HSE06 run on NaCdPSe4 (I-4) finished: calculated band gap = 3.0 eV
r2SCAN+rVV10 run on Mg2NiO3 (Immm) (remark: doubtful) finished: hole mass (harmonic mean over directions) = 2.073 m_e
PET-OMAD-S (machine-learned potential) run on Mg3Ca (Pm-3m) finished: bulk modulus = 29 GPa
N12 run on Cs2YbCl4 (I4/mmm), 4.5 GPa finished: volume = 30 Å³ per atom
r2SCAN+D3(BJ) run on AgC2SeSO6F6 (P1) finished: mean distance from Se to its 3 nearest neighbours = 1.636 Å
WC run on YZrAs (I4/mmm) finished: density of states within about 0.4 eV of the Fermi level = 0.835 states/eV per atom
HSE06+D3 run on Al2SnI6 (R3) finished: volume = 43 Å³ per atom
PBEsol0 run on MoSbF6 (R-3) (remark: doubtful: it relaxed to a cell whose proportions differ from the given one's by over 8%) finished: magnetic moment = 0.4 μB per atom
WC run on TiW2N3 (P63mc) (remark: doubtful: it includes the strain energy of another functional's geometry) finished: formation energy = -0.6 eV per atom
PBEsol run on InGaCdO4 (Imma) (remark: without LO-TO splitting) finished: highest zone-center phonon = 627 cm⁻¹
HSE06 run on In2Ga3P2As3 (Imm2), -2% biaxial strain in the (001) plane finished: calculated smallest direct gap = 1.175 eV, energy relative to the unstrained cell = 6.999 meV/atom, mean in-plane stress, positive in tension = -2.396 GPa
rev-vdW-DF2 run on Sc2ZrN (Immm) finished: volume = 18 Å³ per atom